| formula | symmetry | case | functional | remark | result | observed |
|---|---|---|---|---|---|---|
| In₃Ga₂P₂Sb₃ | Cm | neutral antimony on the indium site (next to 4 Sb), 30-atom cell, from the pure elements | AM05 | doubtful: it includes the strain energy of another functional's geometry | defect formation enthalpy ΔH_f 1.19 eV | - |
| Zn₃CoTe₄O₁₂ | P1̄ | - | r2SCAN+rVV10 | - | mean atomic volume 12.0 A^3/atom | - |
| Hf₂Ta₂WC₅ (hafnium tantalum tungsten carbide) | R3̄m | neutral tungsten vacancy, 40-atom cell, from the pure elements | HSE | doubtful: it includes the strain energy of another functional's geometry | defect formation enthalpy ΔH_f 1.90 eV | - |
| Sr₂Cu₄GeAs₃ | C222 | - | r²SCAN | - | lattice parameter a 6.011 angstrom; b-axis length 6.012 angstrom; lattice parameter c 10.23 angstrom | - |
| CuNi₃Sn₂Sb (copper nickel tin antimonide) | Cm | (010) slab, 9.9 Å film | DFT-LDA | - | work function φ 4.84 eV | - |
| PtAl₄Si (platinum aluminum silicide) | P4/mmm | - | r2SCAN+rVV10 | - | DOS near E_F (about ±0.4 eV) 0.266 states/eV per atom | - |
| Ca-Y-Au compound Ca₂YAu₃ | Cmmm | - | PET-OMAD-S (machine-learned potential) | - | heat of formation -0.79 eV atom⁻¹ | - |
| LaGa6 | P4/nbm | (101) surface, 7.1 Å film | r²SCAN | - | DOS near E_F (about ±0.2 eV) 0.375 states/eV per atom | - |
| Pt₅ZnAs (platinum zinc arsenide) | P4/mmm | aluminum-on-arsenic substitution, 1 in 4 | HSE | - | substitutional energy -0.58 eV | - |
| Cu₇P (copper phosphide) | Fm3̄m | neutral phosphorus vacancy, 32-atom cell, Cu-rich | GGA-PBEsol | - | defect formation enthalpy ΔH_f 1.08 eV | - |
| Sc-Co compound ScCo | Pm3̄m | tungsten-on-scandium substitution, 1 in 16 | SCAN+rVV10 | doubtful: the moment doesn't fit the electron count, so bands are partly filled on this k-mesh | total magnetization of the cell 8.578 Bohr magnetons; max. atomic spin moment m_s 1.186 Bohr magnetons | - |
| CaPtSi (calcium platinum silicide) | P2₁3 | gallium-on-silicon substitution, 1 in 16 | mBEEF | - | DOS near E_F (about ±0.4 eV) 0.282 states/eV per atom | - |
| Mg₂Cd₃S₃Se₂(100) surface | Imm2 | 6.2 Å film | HISS | - | VBM depth below vacuum 6.49 eV | - |
| fcc silver(311) surface | - | 4.9 Å film | GGA-PBEsol | - | surface energy 1.17 J/m² | Ag (Fm-3m): mean surface energy = 1.14 J/m² |
| Zr₅CSb₃ | P6₃/mcm | - | r2SCAN+SOC | - | DOS near E_F (about ±0.4 eV) 0.518 states/eV per atom | - |
| BaCaZnS₃ (barium calcium zinc sulfide) | Cmcm | neutral interstitial calcium, 36-atom cell | DFT-LDA | doubtful | total magnetization of the cell 0.246 Bohr magnetons; max. atomic spin moment m_s 0.026 Bohr magnetons | - |
| RbBS₃(001) surface | P2₁/c | 5.6 Å film | GGA-PBEsol | - | VBM depth below vacuum 4.77 eV | - |
| WAl12 | Im-3 | Hg substituting for Al, 1 in 24 | GGA-PBEsol | - | DOS near E_F (about ±0.4 eV) 0.384 states/eV per atom | - |
| Co-Cu-In compound CoCuIn₃ | P3m1 | - | SevenNet-0 (machine-learned potential) | - | arithmetic mean of the Voigt and Reuss shear moduli 19.69 GPa; Hill-averaged Young's modulus 55.17 GPa; second-order elastic constant C11 112.3 GPa; second-order elastic constant C12 83.33 GPa; second-order elastic constant C13 74.05 GPa; second-order elastic constant C33 149.8 GPa | - |
| Lu₂SeS | P4/mmm | - | DFT-LDA | doubtful: it includes the strain energy of another functional's geometry | mixing enthalpy with respect to Fm3̄m LuS and Fm3̄m LuSe 29.21 meV atom⁻¹ | - |
| Hf₄VS₈Se₂ | Cm | two-dimensional crystal, 1 layer | HISS | - | total magnetic moment per atom 0.07 μB per atom | - |
| Pd-Au-In compound PdAu₃In | C2/c | mercury-on-indium substitution, 1 in 6 | GGA-PBEsol | - | substitutional energy 0.78 eV | - |
| BaV₂CoO₈ (barium vanadium cobalt oxide) | P3̄ | (112̄0) slab, 7.7 Å film | r²SCAN | - | calculated band gap 0.41 eV | - |
| Cu₂CdSiTe₄ | Aem2 | - | r2SCAN+SOC | - | DOS near E_F (about ±0.4 eV) 0.224 states/eV per atom | - |
| La-Mn-Al compound LaMnAl₁₁ | P1̄ | nickel-on-aluminum substitution (next to 10 Al), 1 in 22 | r²SCAN | - | lattice parameter a 5.172 angstrom; b-axis length 6.884 angstrom; lattice parameter c 6.943 angstrom; average distance from the impurity site to the 10 nearest atoms 2.657 angstrom; relative change in volume per atom -2.660 % | - |
| Nb₂Mn₃Ge (niobium manganese germanide) | P6₃/mmc | - | r²SCAN | doubtful | bulk elastic modulus 132 GPa | - |
| HgTl₂SnI₄ (mercury thallium tin iodide) | C2/m | (010) slab, 11.6 Å film | TASK | - | VBM depth below vacuum 5.49 eV | - |
| Sc-Au-In compound ScAuIn | P6₃/mmc | (101̄0) slab, 8.3 Å film | HSE | - | work function φ 3.11 eV | - |
| Cd₄MgS₃TeSe | Cm | - | HSE | - | mean atomic volume 27.5 A^3/atom | - |
| Si2Se | - | neutral Si-on-Se antisite in a sheet, 24-atom cell | DFT-LDA | - | VBM depth below vacuum 4.81 eV | - |
| Cs₃RbF₈ (cesium rubidium fluoride) | Immm | - | r²SCAN | - | shear sound speed (polycrystalline) 1.758 km s⁻¹; Debye characteristic temperature from elastic data 212.1 K | - |
| niobium monocarbide | P6₃/mmc | neutral niobium vacancy (site 1 of 2), 48-atom cell | GGA-PBEsol | - | DOS near E_F (about ±0.4 eV) 0.340 states/eV per atom | - |